Calculated properties

HSEsol gives 4H-Ge (0001) (20.0 Å film, hydrogen-capped) an E_vac − E_VBM of 4.7 eV.